Computed values

Within r²SCAN, the Σ83 coincidence site lattice (119)[1-10] symmetric tilt boundary in fcc Ag (remark: a lower structure may exist; may depend on the cell's size) is found to have a maximum interstitial hole radius (hole center to nearest nucleus) of 2.21 Å.
Within r²SCAN, the Σ19 (331)[1-10] symmetric tilt grain boundary in fcc Cu is found to have a maximum interstitial hole radius (hole center to nearest nucleus) of 2.01 Å.
the Σ13 (320)/[001] symmetric tilt boundary in a bcc tantalum bicrystal was studied in r²SCAN, where its maximum interstitial hole radius (hole center to nearest nucleus) equals 2.08 Å.
the Σ3 (55-1)/(117) [1-10] asymmetric tilt GB in bcc W was studied in r²SCAN, where its maximum interstitial hole radius (hole center to nearest nucleus) equals 2.17 Å.
Within r²SCAN, the Σ5 (11 7 0)/(13 1 0)[001] asymmetric tilt grain boundary in bcc Mo is found to have a maximum interstitial hole radius (hole center to nearest nucleus) of 2.17 Å.
the (-211) twin boundary in monoclinic ZrO$_2$ was studied in r²SCAN (remark: a lower structure may exist), where its maximum interstitial hole radius (hole center to nearest nucleus) equals 2.25 Å.
the (50-52)[1-210] symmetric tilt grain boundary in hcp Ru was studied in r²SCAN, where its maximum interstitial hole radius (hole center to nearest nucleus) equals 2.12 Å.
Within r²SCAN, the asymmetric 47° grain boundary (-3 7 -6)/(-3 1 -6) in C11b WSi2 (remark: a lower structure may exist) is found to have a distance from the center of the largest interstitial hole to the nearest nucleus of 2.19 Å.
the Σ33 (714)[11-2] symmetric tilt grain boundary in rock-salt TiN was studied in r²SCAN, where its maximum interstitial hole radius (hole center to nearest nucleus) equals 2.15 Å.
the (433) twin boundary in MoSi$_2$ with the C11b structure was studied in r²SCAN, where its maximum interstitial hole radius (hole center to nearest nucleus) equals 2.04 Å.
the Σ59(553)[1-10] symmetric tilt GB in fcc Al was studied in r²SCAN, where its maximum interstitial hole radius (hole center to nearest nucleus) equals 2.30 Å.
Within r²SCAN, CsCl-type RuAl with a Σ33 (441)[1-10] symmetric tilt grain boundary is found to have a maximum interstitial hole radius (hole center to nearest nucleus) of 2.17 Å.
Within r²SCAN, the Σ3 (33-1)/(1 1 13)[1-10] asymmetric tilt grain boundary in fcc Ir is found to have a maximum interstitial hole radius (hole center to nearest nucleus) of 2.13 Å.
Within r²SCAN, the asymmetric 52.2° grain boundary (3 -4 0)/(2 -11 10) (Σ75) in bcc Nb (remark: may depend on the cell's size) is found to have a distance from the center of the largest interstitial hole to the nearest nucleus of 2.31 Å.
Within r²SCAN, the [001]-axis Σ29(520) STGB in fcc-Rh is found to have a maximum interstitial hole radius (hole center to nearest nucleus) of 2.16 Å.
the Σ37 (743)[-111] symmetric tilt grain boundary in CsCl-type NiAl was studied in r²SCAN (remark: a lower structure may exist; may depend on the cell's size), where its maximum interstitial hole radius (hole center to nearest nucleus) equals 1.90 Å.
Within r²SCAN, the Σ15 (5-12)[11-2] symmetric tilt grain boundary in diamond-cubic Si (remark: may depend on the cell's size) is found to have a maximum interstitial hole radius (hole center to nearest nucleus) of 2.79 Å.
the Σ67 (337)[1-10] symmetric tilt grain boundary in fcc Au was studied in r²SCAN (remark: a lower structure may exist; may depend on the cell's size), where its maximum interstitial hole radius (hole center to nearest nucleus) equals 2.24 Å.
Within r²SCAN, the (20-23)[1-210] symmetric tilt grain boundary in AlB2-type TiB2 is found to have a maximum interstitial hole radius (hole center to nearest nucleus) of 2.03 Å.
Within r²SCAN, the (40-43) twin boundary in WC-type WC is found to have a maximum interstitial hole radius (hole center to nearest nucleus) of 2.09 Å.
Within r²SCAN, the antiphase boundary on (0 0 1) with displacement vector 1/2[1 0 0] in fluorite PtAl2 is found to have a distance from the center of the largest interstitial hole to the nearest nucleus of 2.56 Å.
the Σ9 (221)[1-10] symmetric tilt grain boundary in L12 Al3Sc was studied in r²SCAN, where its maximum interstitial hole radius (hole center to nearest nucleus) equals 2.24 Å.
the Σ11 (441)/(-2-25)[1-10] asymmetric tilt grain boundary in CsCl-type IrAl was studied in r²SCAN, where its maximum interstitial hole radius (hole center to nearest nucleus) equals 2.08 Å.
the Σ11 (332)[1-10] symmetric tilt grain boundary in CsCl-type RhAl was studied in r²SCAN, where its maximum interstitial hole radius (hole center to nearest nucleus) equals 1.98 Å.
Within r²SCAN, the β-Sn (701)[010] symmetric tilt grain boundary (remark: r2SCAN puts another bulk phase lower; may depend on the cell's size; the boundary is a wide layer) is found to have a maximum interstitial hole radius (hole center to nearest nucleus) of 2.53 Å.
Within r²SCAN, the Σ3 (110) twist grain boundary in rock-salt TiC is found to have a maximum interstitial hole radius (hole center to nearest nucleus) of 1.95 Å.